In in place of one Ti atom 0.2 Å below the TiN(100) surface, In relaxes off the site
functional: r²SCAN+rVV10 on rescaled rev-vdW-DF2 geometries
remark: the same calculation in rev-vdW-DF2 missed its lab check on pure metals; run without spin, though it may be magnetic
E_subst for In replacing Ti, with μ(In) = E(InH3, gas) − (3/2)E(H2, gas) and μ(Ti) = E(solid Ti) per atom: 1.22 eV
energy of segregation from the corresponding site 4.2 Å deep to this site (negative if favorable): -2.79 eV

an O vacancy with added F near the interface of monoclinic HfO2(001) on amorphous SiO2, 2.5 Å into the monoclinic HfO2 from interface 1
functional: r²SCAN
remark: one site in one model; shallow levels aren't counted
stable charge across the gap of monoclinic HfO2: 1 e

gaseous TaHCl2, name: dichlorohydridotantalum
functional: binary-encounter-Bethe (BEB) theory on G0W0 levels//ωB97X-D3(BJ)
remark: not checked against measurements
total electron-impact ionization cross section at 50 eV: 12.2 Å²
total electron-impact ionization cross section at 70 eV: 12.5 Å²
total electron-impact ionization cross section at 100 eV: 11.9 Å²
total electron-impact ionization cross section at 200 eV: 9.12 Å²
total electron-impact ionization cross section at 500 eV: 5.21 Å²
total electron-impact ionization cross section at 1000 eV: 3.13 Å²

gas-phase ion-pair formation e⁻ + SbH2(NHtBu) → SbH2⁻ + NHtBu⁺ (rearranged) + e⁻
functional: PBE0-D3(BJ)//ωB97X-D3(BJ)
remark: not checked against measurements
reaction threshold energy from thermochemistry at 0 K: 5.89 eV

wurtzite gallium(III) nitride, aluminum–lithium defect pair (Al_Ga–Li_Ga), charge -1, spin 1/2, about C1 symmetry, nucleus: Al with 4 N at 1.83 to 1.92 Å, part of the defect, 3.87 Å from the atom with the most spin
functional: r²SCAN on HSE06 geometries
²⁷Al nuclear quadrupole coupling constant (NQCC): -6.02 MHz
spin density integrated over the atom's Voronoi cell: -0.001 electrons

a-Ga2O3, O atom (bonded to 3 Ga; 3.59 Å from the defect) at interstitial H (charge +1; as a hydroxyl; nearest metals Ga at 2.3 Å, Ga at 2.6 Å, Ga at 2.7 Å, Ga at 2.7 Å and Ga at 2.9 Å)
functional: r²SCAN
remark: not checked against measurements; a learned potential made the glass; without the cell's charged background, about 0.2 eV higher per unit of positive charge; with the core hole its sign may differ
O 1s BE shift (initial state only) vs. mean O BE of the defect-free film: 0.23 eV
defect-induced initial-state shift in the O 1s binding energy of the same atom: 0.13 eV

initially clean buckled-dimer Si(100)-p(2×2) with 10.2 Cl atoms added per nm², one impact of a neutral 15 eV Ar atom, incident along the normal, aimed at a point 0.1 Å from the middle of the widest gap between the top atoms, on a line that passes 0.29 Å from Cl 1.1 Å below the top and 0.60 Å from Si 3.0 Å below the top, slab at 0 K, depths below the host's highest atom, negative above it
functional: r²SCAN molecular dynamics
remark: one trajectory, not a mean
slab KE at t = 449.6 fs: 3.87 eV
slab KE at t = 491.6 fs: 3.30 eV

formation of Ta(CH3OH)(CH3O)(NH)* from Ta(CH3O)2(NH2)* on the N-terminated (10-11) facet of ε-phase TaN
functional: rev-vdW-DF2
remark: this method puts whole depositions too far uphill
reaction energy at infinite separation of the adsorbed species: 0.81 eV

alpha-PdCl2(110), reaction Pd(DME)* + 2 Cl* → Pd vacancy + PdCl2(DME)(g) (DME = 1,2-dimethoxyethane) at a top Pd atom (originally bonded to 4 Cl), 1.55 nm² cell
functional: rev-vdW-DF2//r²SCAN+rVV10
remark: not checked against measurements; a state may be metastable
desorption energy of the etching product: 2.62 eV

molybdenum disilicide (MoSi2) (I4/mmm, tetragonal), cleavage along a (001) plane doped with Fe at Mo sites, C11b structure, 2.44 Fe per nm² or 1 per 4 primitive cells of the plane, neutral cell, cut between atomic planes 1.33 Å apart, with Si outermost on both sides
functional: r²SCAN+rVV10 on r²SCAN geometries
remark: not checked against measurements
rigid ΔW_sep per Fe atom (doped minus pure crystal): -0.97 eV
σ_max of the rigid traction–separation curve (estimated at the r²SCAN peak position): 34.2 GPa
peak traction change Δσ_max/σ_max,0 relative to the pure crystal (estimated at the r²SCAN peak opening): -5.9 %

4H-SiC(11-20), clean before adsorbing 3.7 I nm⁻², reaction I(g) → I(surface), 1.07 nm² cell
functional: RPBE//r²SCAN+rVV10
remark: r2SCAN+rVV10 missed its lab check on metals
ΔEr averaged over coverage from 0 to this value: -1.94 eV

zinc-blende gallium(III) arsenide (F-43m, cubic), interstitial phosphorus (P_i), charge -1
functional: GGA-PBEsol
remark: from a small supercell, whose images affect the defect strongly
shortest P–Ga interatomic distance: 2.28 angstrom
radial force constant of the shortest P–Ga pair: 9.1 eV/Å²
shortest P–As interatomic distance: 2.30 angstrom
radial force constant of the shortest P–As pair: 8.9 eV/Å²
2nd shortest P-Ga interatomic distance around P: 2.33 angstrom
P–Ga stretching force constant for the 2nd nearest Ga atom: 7.7 eV/Å²

gaseous GeOCl2, name: dichlorooxogermanium
functional: binary-encounter-Bethe (BEB) theory on G0W0 levels//ωB97X-D3(BJ)
remark: this method missed its lab check
maximum total electron-impact ionization cross section: 10.9 Å²

α-cristobalite SiO2(101) with 4.9 single silanols per nm², band of the O-H stretch of OH bonded to Sn (3 modes per cell) at the reacting site before the step Sn-O-H* + HfCl4 → Sn-O-HfCl3* + HCl (earlier: SnCl4 binds at O-H and loses Cl as HCl, then H2O replaces the grafted group's Cl with OH, releasing HCl (three times)), 1.6 nm² cell
functional: GGA-PBEsol
remark: not checked against measurements
IIR per cell (E ⊥ surface): 68 km/mol

gaseous AlCl3(thf), name: trichloro(tetrahydrofuran)aluminium
functional: binary-encounter-Bethe (BEB) theory on G0W0 levels//ωB97X-D3(BJ)
remark: not checked against measurements
total electron-impact ionization cross section at 12 eV: 0.349 Å²
total electron-impact ionization cross section at 15 eV: 3.15 Å²
total electron-impact ionization cross section at 20 eV: 8.75 Å²
total electron-impact ionization cross section at 30 eV: 16.8 Å²
total electron-impact ionization cross section at 50 eV: 23.4 Å²
total electron-impact ionization cross section at 70 eV: 24.7 Å²

pre-reactive complex for the protonolysis reaction Ga(C2H5)3 + CH3CH2OH → Ga(CH3CH2O)(C2H5)2 + C2H6 in the gas phase, singlet
functional: PW6B95-D3(BJ)//ωB97X-D3(BJ)
remark: not checked against measurements
H_rel (298 K, separated reactants as zero): -50.1 kJ/mol

reaction Ni(CH2CHCH2)(Cp)* + H* → Ni(CH2CHCH2)* + CpH* on Ni/Si-terminated NiSi(010) (axes b < a < c)
functional: harmonic transition-state theory on r²SCAN+rVV10//rev-vdW-DF2
remark: the same calculation in rev-vdW-DF2 missed its lab check on barriers; the saddle is only one stage's, and another may be higher; DFT didn't follow the whole path
base-10 logarithm of the per-site forward rate constant in s⁻¹ at 200 °C and unit coverages: -1.6
base-10 logarithm of the per-site forward rate constant in s⁻¹ at 300 °C and unit coverages: 1.0
base-10 logarithm of the per-site forward rate constant in s⁻¹ at 400 °C and unit coverages: 2.8
log10(k_rev/s⁻¹) at 300 °C, per site at unit coverages: -14.0

TiSi (Pnma), Mg migration by the vacancy mechanism, on Si's site, paired with a vacancy of Si, axes b < c < a
functional: r²SCAN
remark: not checked against measurements
solute–vacancy binding enthalpy at 0 K (positive when the pair is bound): 0.05 eV

monoclinic hafnia (P21/c, monoclinic), aluminum–sulfur defect pair (Al_Hf–S_O), charge 0, spin 1/2, on the O site with 3 Hf at a mean 2.08 Å, about C1 symmetry, nucleus: Hf with 7 O at 2.04 to 2.27 Å, 3.53 Å from the atom with the most spin
functional: r²SCAN on HSE06 geometries
remark: this charge is never the stable one
spin density integrated over the atom's Voronoi cell: -0.002 electrons

O-doped BP (F-43m, 3.12% of P sites substituted, 1.3×10²¹ cm⁻³), periodic array of neutral dopants, at the undoped r2SCAN lattice, site symmetry 3m, no spin-orbit coupling
functional: r²SCAN
remark: not checked against measurements; one dopant per cell can't show mixed charge states
number of free carriers each dopant contributes to the host bands: 0.00

cobalt (Co) (Fm-3m, cubic), Sn solute atom at the (111) surface, unreconstructed, with the B step (close-packed, with a triangular microfacet), on the vicinal (332) surface with terraces 11.3 Å wide, one Sn per 7.3 Å of step, relative to Sn in place of a top-layer Co atom in the terrace's middle
functional: GGA-PBEsol
remark: not checked against measurements
relative energy of the solute on a step-edge Co lattice site: -0.39 eV
relative energy of the solute on a first-layer Co lattice site at the base of the step: 1.45 eV
E_site (solute adatom attached to the step, μ_Co = E_bulk per atom): -0.04 eV
site energy as a terrace adatom (extra Co atom referenced to the bulk): 0.60 eV

amorphous In-Ga oxide (In:Ga = 1:2), In atom (bonded to 5 O; 3.62 Å from the defect) at an O vacancy holding one H (charge +1; as H on metal; the missing O was bonded to 3 In and 1 Ga; nearest metals Ga at 1.9 Å, In at 2.1 Å, In at 2.3 Å, In at 2.7 Å and In at 3.6 Å)
functional: HSE06 on r²SCAN geometries
remark: such values missed their lab check, which had only other elements; a learned potential made the glass
C_Q(¹¹⁵In): 206 MHz

H diffusion along the [1-100] symmetric tilt boundary with a (11-21) boundary plane in hcp Ru
functional: GGA-PBEsol
remark: the same calculation in r2SCAN missed its lab check
activation energy for diffusion along [1-100] (including any defect formation energy): 0.55 eV
activation energy for diffusion along [11-2-6] (including any defect formation energy): 0.55 eV
change in diffusion activation energy from bulk to boundary (direction of lowest activation energy): -0.03 eV
activation energy in the easiest direction minus the bulk value, plus the segregation energy: -0.02 eV

Ga-Zn-O in the amorphous phase (Ga:Zn at. ratio 1:2), Ga atom (bonded to 4 O; 3.94 Å from the defect) at interstitial H (charge +1; as a hydroxyl; nearest metals Zn at 2.3 Å, Zn at 2.4 Å, Ga at 2.5 Å, Zn at 2.5 Å and Zn at 2.5 Å)
functional: LAK on r²SCAN geometries
remark: such values missed their lab check; a learned potential made the glass; the sign means little, as η is near 1
⁷¹Ga C_Q: -7.3 MHz

gaseous Ir(O2CH), name: (formato)iridium
functional: binary-encounter-Bethe (BEB) theory on G0W0 levels//ωB97X-D3(BJ)
remark: not checked against measurements; a ground state's spin is unsure
Maxwellian EII rate coefficient at kT_e = 2 eV: 7.1e-16 m³/s
Maxwellian EII rate coefficient at kT_e = 3 eV: 4.5e-15 m³/s
Maxwellian EII rate coefficient at kT_e = 5 eV: 2.3e-14 m³/s
Maxwellian EII rate coefficient at kT_e = 10 eV: 1e-13 m³/s

W diffusion along the Σ5 (001) twist grain boundary in bcc Mo
functional: GGA-PBEsol
remark: the same calculation in r2SCAN missed its lab check
solute segregation energy from the preferred site in bulk molybdenum (negative for binding): 0.03 eV

In-Ga-O in the amorphous phase (In:Ga at. ratio 1:5), Ga atom (bonded to 4 O; 2.63 Å from the defect) at interstitial H (charge +1; as a hydroxyl; nearest metals Ga at 2.4 Å, Ga at 2.6 Å, Ga at 2.7 Å, In at 2.8 Å and In at 2.9 Å)
functional: HSE06 on r²SCAN geometries
remark: such values missed their lab check; a learned potential made the glass
⁷¹Ga C_Q: 12.8 MHz

4H-SiC(11-20)/SiO2 interface structure, O atom (bonded to 3 Si at 1.82 to 1.84 Å; 0.3 Å from the defect's centre; 2.5 Å into the 4H-SiC from the interface) at a C vacancy (charge +1; spin moment 1 μB; 2.2 Å into the 4H-SiC from the interface) in a stack
functional: r²SCAN ΔSCF on HSE06 geometries
remark: atoms' shifts narrowly missed their lab check; one small model of the interface; the mean of any spin-split line; atoms move off their sites; includes this model's interface dipole
O 1s core-level shift with respect to the mean binding energy in the interior of a-SiO2 without the defect: 1.27 eV

Si3N4/GaN (polar faces), Ga atom (bonded to 4 N at 1.85 to 1.99 Å; 2.5 Å from the defect's centre; 1.6 Å into the GaN from the interface at the N face (000-1) of GaN) at a Si dangling bond (backed by three N) (charge +1; 0.6 Å into the amorphous Si3N4 from the interface at the N face (000-1) of GaN) in a stack
functional: r²SCAN ΔSCF on HSE06 geometries
remark: atoms' shifts narrowly missed their lab check; one small model of the interface
Ga 2p binding energy shift with respect to the same atom without the defect: 0.89 eV

amorphous Ga-Zn oxide (Ga:Zn = 2:1), hydroxyl's O at an O vacancy holding two H (charge +2)
functional: LAK ΔSCF on r²SCAN geometries
remark: a learned potential made the glass; without the cell's charged background, about 0.2 eV higher per unit of positive charge; some sites include a lasting rearrangement of the glass
mean O 1s core-level binding-energy shift over 8 sites (relative to the O mean in the defect-free film): 1.90 eV
shift in O 1s core-electron binding energy (ΔCEBE) from the O average of the film without defects, minimum of 8 sites: 0.78 eV
O 1s core-level shift (CLS) from the mean O 1s BE of the defect-free film, maximum across 8 sites: 2.31 eV

clean ZrN(100) surface, ordered monolayer of the thiol C12H26S (R-SH → RS* + ½ H2, R = dodecyl), 3.82 molecules per nm², 2 per cell
functional: optB88-vdW on rev-vdW-DF2 geometries
remark: not checked against measurements; noisy by about 0.05 eV
work function of the bare surface: 2.70 eV

hydroxylated cubic bixbyite In2O3(111) (3.4 bridging OH/nm²), N atom (in C8H25HfN4; bonded to H, 2 C and Hf; donating an H bond to O) of reacted Hf(NMe2)4 (turned into C8H25HfN4 (with H from the slab, on In and O)), coverage 0.56 per nm²
functional: r²SCAN ΔSCF on r²SCAN+rVV10 geometries
remark: not checked against measurements; other products may be lower
shift of the nitrogen 1s binding energy from that of nitrogen bonded to 2 C and one Hf in tetrakis(dimethylamino)hafnium vapour: 0.53 eV
initial-state contribution to the N 1s core-level shift relative to N bonded to 2 C and Hf in gas-phase Hf(NMe2)4: 1.06 eV
screening component of ΔEB(N 1s) vs. N bound to 2 C and Hf in TDMAH vapor: -0.53 eV